First-principles data

## saddle point for the gas-phase RuO4 + GeH4 → RuO2(GeH3O)(OH) addition, on the S = 0 spin surface
ωB97X-D3(BJ) results
magnitude of the imaginary vibrational frequency: 605 cm-1
overall charge on the first reactant's atoms by Hirshfeld (stockholder) partitioning: -0.07 e

## gas-phase TS for protolytic formation of SiHCl2SCH3 from SiHCl3 and CH3SH with release of HCl, on the S = 0 spin surface
ωB97X-D3(BJ) results
magnitude of the imaginary vibrational frequency: 504 cm-1
overall charge on the first reactant's atoms by Hirshfeld (stockholder) partitioning: -0.33 e

## the transition state of the gas-phase protolysis VOCl3 + HI → VOCl2I + HCl, singlet path
ωB97X-D3(BJ) results
magnitude of the imaginary vibrational frequency: 668 cm-1
overall charge on the first reactant's atoms by Hirshfeld (stockholder) partitioning: -0.14 e

## saddle point for the gas-phase OsO4 + HBr → OsO3(OH)Br addition, on the S = 0 spin surface
ωB97X-D3(BJ) results
magnitude of the imaginary vibrational frequency: 1101 cm-1
overall charge on the first reactant's atoms by Hirshfeld (stockholder) partitioning: 0.14 e

## transition state for protolytic elimination of HF from PtF6 + HN(CH3)2 to form Pt(N(CH3)2)F5 in the gas phase, triplet PES
ωB97X-D3(BJ) results
magnitude of the imaginary vibrational frequency: 242 cm-1
overall charge on the first reactant's atoms by Hirshfeld (stockholder) partitioning: -0.38 e
excess of spin-up over spin-down electrons on the first reactant's atoms: 1.06

## transition state for protolytic elimination of HBr from TaBr5 + CH3CH(CH3)OH to form Ta(CH3CH(CH3)O)Br4 in the gas phase, on the S = 0 spin surface
ωB97X-D3(BJ) results
magnitude of the imaginary vibrational frequency: 710 cm-1
overall charge on the first reactant's atoms by Hirshfeld (stockholder) partitioning: -0.07 e

## activated complex through which Cl2 oxidatively adds to PtCl2(CO)2 in the gas phase to yield PtCl4(CO)2, on the S = 0 spin surface
ωB97X-D3(BJ) results
remark: spin-contaminated
magnitude of the imaginary vibrational frequency: 664 cm-1
overall charge on the first reactant's atoms by Hirshfeld (stockholder) partitioning: 0.08 e
magnitude of the fragment spin population of reactant 1: 0.35

## the transition state of the gas-phase abstraction Pt(CH3)2(cod) + O → Pt(cyclo[CH2CH2CHCHCH2CHCHCH])(CH3)2 + OH, triplet path; cod: 1,5-cyclooctadiene
ωB97X-D3(BJ) results
magnitude of the imaginary vibrational frequency: 1893 cm-1
Pt–O bond length (additional bond between the reactants): 2.20 Å
bond order (Mayer) of the additional Pt···O bonding interaction between the reactants: 0.62
overall charge on the first reactant's atoms by Hirshfeld (stockholder) partitioning: 0.32 e
excess of spin-up over spin-down electrons on the first reactant's atoms: 1.11